Task: estimate the r2SCAN meta-GGA result for Ti8C3N4 (space group P4332).
Answer: incompressibility 238 GPa

Q: What does r2SCAN meta-GGA give for Sc4Hf3Zr2C6N2HF (space group R3m)?
A: The formation energy per atom is -1.43 eV atom⁻¹.

Q: What does the study of doping limits (r²SCAN+rVV10, against HSE06's band edges) give for ordered CdTe0.75S0.25 (space group Pmm2)?
A: The n-type dopability limit below the conduction-band minimum (CBM) is -0.49 eV and the lowest Fermi level attainable by p-type doping, referenced to the VBM is -0.22 eV.

Task: estimate the band alignment (HSE06, as a correction to r²SCAN+rVV10) result for the (10-10) surface plane of Li2SnF6 (lithium hexafluorostannate) (space group P-31m) (against: Si).
Answer: HSE06 conduction band offset at the most stable surface relative to Si 1.63 eV, hole barrier height from Si (HSE06, most stable facet) 5.09 eV and lower of the electron and hole barrier heights from silicon calculated with HSE06 1.63 eV

Q: What does r2SCAN meta-GGA give for scheelite-type bismuth orthoarsenate?
A: The incompressibility is 143 GPa.

Task: estimate the r2SCAN meta-GGA result for Ni2B (dinickel boride) (space group Fm-3m).
Answer: mass per unit volume 7.62 g cm⁻³, formation energy with respect to competing phases 38 meV per atom, cohesive energy of the solid 5.42 eV atom⁻¹ and total DOS at the Fermi energy 0.40 per eV per atom
As measured, Ni2B (I4/mcm) has a density of 7.9 g/cm³ (298 K).

Q: What does r²SCAN+rVV10 give for TeSe (space group P3121)?
A: The incompressibility is 22 GPa.

Task: estimate the r2SCAN meta-GGA result for SnAg8Pt7 (space group R-3m).
Answer: volume 16.4 Å³/atom